DFT results

Compound & Space group & System & Method & Result \\
\hline
orthorhombic Mg$_{2}$Pt$_{5}$Si$_{3}$ & #36 & - & r2SCAN+rVV10 & density 12.19 g/cm³; energy above competing phases 55 meV/atom; cohesive energy 5.62 eV/atom; states at Fermi level 0.25 per eV per atom \\
Ti4CN3 & R-3m & - & DFT (r2SCAN) & density 5.29 g/cm³; energy above competing phases 11 meV/atom; cohesive energy 6.80 eV/atom; states at Fermi level 0.35 per eV per atom \\
orthorhombic ZrTi$_{2}$O (001) & #65 & - & r2SCAN+rVV10 & surface energy 2.60 J/m2 \\
monoclinic CaSc$_{2}$Se$_{4}$ (110) & #10 & - & DFT (r2SCAN) & surface energy 0.57 J/m2 \\
tetragonal ZrPdCu & #129 & - & r2SCAN+rVV10 & volume 16.2 Å³/atom \\
ZrTiTe4 & P2/m & (001) surface & r2SCAN+rVV10 & surface energy 0.19 J/m2 \\
monoclinic Li$_{4}$Sr$_{3}$Si$_{2}$N$_{6}$ & #12 & - & DFT (r2SCAN) & formation energy -1.07 eV/atom \\
hexagonal ordered Sc$_{1.5}$Ga$_{0.5}$N (10$\bar{1}$1) & #194 & - & DFT (LDA) & surface energy 1.74 J/m2 \\